## BaO3Th [Pnma, no. 62]
DFT (PBE) results
magnetic moment: 0.00 μB per atom

## Mo3O8Zn2 [R3m, no. 160]
DFT (r2SCAN) results
magnetic moment: 0.00 μB per atom

## FeMnO7Sr3 [I4mm, no. 107]
DFT (r2SCAN) results
remark: the magnetic order is undecided
magnetic moment: 0.00 μB per atom

## Fe2Al2Mo2O13 [P312]
DFT (r2SCAN) results
remark: the magnetic order is undecided
magnetic moment: 0.00 μB per atom

## MgO3V [Cmcm, no. 63]
r2SCAN+U results
magnetic moment: 0.00 μB per atom

## Lu3AlO6 [P21/c]
hybrid DFT (HSE06) results
magnetic moment: 0.00 μB per atom

## Ni3SiW2 [R-3m, no. 166]
DFT (r2SCAN) results
magnetic moment: 0.21 μB per atom

## RbMnBr3 [P63/mmc]
r2SCAN+U results
magnetic moment: 0.00 μB per atom

## Cr2Li3O6V [C2/m, no. 12]
r2SCAN+U results
magnetic moment: 0.00 μB per atom

## Na7Ni3O10 [C2/m, no. 12]
r2SCAN+U results
magnetic moment: 0.05 μB per atom

## Li2MgO4Ti [Pc, no. 7]
DFT (r2SCAN) results
magnetic moment: 0.00 μB per atom

## Lu2SbS3I3 [P21/m]
r2SCAN+D4 results
magnetic moment: 0.00 μB per atom

## B2Ni4Zn3 [C2/m, no. 12]
DFT (r2SCAN) results
magnetic moment: 0.00 μB per atom

## LaOs2Si2 [I4/mmm, no. 139]
DFT (r2SCAN) results
magnetic moment: 0.00 μB per atom

## 1144-type As4CsFe4Sr
r2SCAN+rVV10 results
magnetic moment: 0.00 μB per atom

## LiBiSCl2 [Cmcm]
DFT (r2SCAN) results
magnetic moment: 0.00 μB per atom